First-principles data

Formula & Space group & Case & Theory & Remark & Result \\
\hline
zincblende BeSe & - & (111) plane strained biaxially by -1.2% & GFN1-xTB (tight binding) & - & lowest optical phonon at the zone centre (negative if imaginary) 561.0 cm⁻¹ \\
BaAlIn$_{2}$Ge & Imm2 & - & DFT-PBEsol & - & lowest optical phonon at the zone centre (negative if imaginary) 38.49 cm⁻¹; electron-phonon coupling constant λ 0.532; electrons' mean free path at 300 K 6.629 nm \\
CuAlSe2 & P42/m & +1.5% biaxial strain in the (001) plane & DFT-PBEsol & doubtful: two programs disagree under PBEsol & lowest optical phonon at the zone centre (negative if imaginary) 39.35 cm⁻¹ \\
wolframite InTaO$_{4}$ & - & uniaxial strain ∥ [010]: -1% & DFT-PBEsol & - & lowest optical phonon at the zone centre (negative if imaginary) 105.5 cm⁻¹; mean electronic relative permittivity 4.957; long-wavelength refractive index (mean over directions) 2.226 \\
Ga$_{2}$Al$_{2}$P$_{3}$Sb & R3m & sheared by +6.75% between the [0001] and [1-100] axes & DFT (r2SCAN) & - & lowest optical phonon at the zone centre (negative if imaginary) 49.53 cm⁻¹ \\
YPd$_{2}$Ga & P6$_{3}$/mmc & P = 9 GPa & hybrid DFT (HSE06) & - & lowest optical phonon at the zone centre (negative if imaginary) 75.15 cm⁻¹ \\
CsAg2RhCl6 & No. 148 & - & DFT (r2SCAN) & - & lowest optical phonon at the zone centre (negative if imaginary) 27.09 cm⁻¹; mean electronic relative permittivity 3.153; long-wavelength refractive index (mean over directions) 1.776 \\
Rb$_{2}$Ag$_{2}$SeTe & P-6m2 & (10-10) plane strained biaxially by -3% & DFT-PBEsol & - & lowest optical phonon at the zone centre (negative if imaginary) 40.39 cm⁻¹ \\
In$_{2}$Al$_{5}$P$_{3}$As$_{4}$ & R3m & uniaxial strain ∥ [0001]: -1.5% & DFT (r2SCAN) & - & lowest optical phonon at the zone centre (negative if imaginary) 38.00 cm⁻¹; mean electronic relative permittivity 8.412; long-wavelength refractive index (mean over directions) 2.900; birefringence (extraordinary less ordinary index) -0.011 \\
Cd$_{3}$SnTe$_{4}$ & I-42m & constrained to the Zn$_{3}$SnTe$_{4}$ lattice & DFT (LDA) & - & lowest optical phonon at the zone centre (negative if imaginary) -47.59 cm⁻¹ \\
In4P2AsSb & P3m1 & - & WC & - & lowest optical phonon at the zone centre (negative if imaginary) 29.14 cm⁻¹ \\
Ti$_{4}$Ga$_{3}$Si$_{5}$ & Cm & - & DFT-PBEsol & - & lowest optical phonon at the zone centre (negative if imaginary) 122.7 cm⁻¹ \\
ZrCo2As2 & I4/mmm & - & DFT-PBEsol & - & lowest optical phonon at the zone centre (negative if imaginary) 122.1 cm⁻¹ \\
Mg$_{4}$RhAg & P4/mmm & P = 3 GPa & DFT (r2SCAN) & - & lowest optical phonon at the zone centre (negative if imaginary) 73.98 cm⁻¹ \\
rhombohedral BN & - & P = 1.5 GPa & DFT (LDA) & - & lowest optical phonon at the zone centre (negative if imaginary) 713.0 cm⁻¹ \\
Li$_{2}$GeSe$_{3}$ & Imm2 & (001) plane strained biaxially by +2% & PBEsol+D3 & - & lowest optical phonon at the zone centre (negative if imaginary) 40.76 cm⁻¹ \\
SrZrRh2 & P4/mmm & - & DFT-PBEsol & - & lowest optical phonon at the zone centre (negative if imaginary) 79.95 cm⁻¹ \\
Ta$_{2}$GaB & R3m & constrained to the Ta$_{2}$GaC lattice & DFT (r2SCAN) & - & lowest optical phonon at the zone centre (negative if imaginary) 118.0 cm⁻¹ \\
stannite Cu2ZnGeS4 & I-42m & +0.8% uniaxial strain along [001] & HISS & - & lowest optical phonon at the zone centre (negative if imaginary) 86.81 cm⁻¹ \\
CAl$_{4}$Cl$_{6}$O & R3m & - & SevenNet-0+D3(BJ) (machine-learned potential) & - & lowest optical phonon at the zone centre (negative if imaginary) -117.9 cm⁻¹ \\
trigonal ordered TiS$_{0.5}$Se$_{0.5}$Te & P3m1, trigonal & - & r2SCAN+rVV10 & - & lowest optical phonon at the zone centre (negative if imaginary) 23.41 cm⁻¹ \\
VWAl & I4mm & - & DFT-PBEsol & - & lowest optical phonon at the zone centre (negative if imaginary) 227.3 cm⁻¹; resistivity from phonons at 300 K (in the basal plane) 38.08 μΩ cm; resistivity from phonons at 300 K (along c) 32.50 μΩ cm; electron-phonon coupling constant λ 0.389; electrons' mean free path at 300 K 4.777 nm \\
Lu2AlInO6 & P21/c & - & DFT (r2SCAN) & - & lowest optical phonon at the zone centre (negative if imaginary) 74.69 cm⁻¹; mean electronic relative permittivity 4.039; long-wavelength refractive index (mean over directions) 2.010 \\
cubic ZrC & - & uniaxial strain ∥ [111]: +2% & DFT (r2SCAN) & - & lowest optical phonon at the zone centre (negative if imaginary) 387.0 cm⁻¹ \\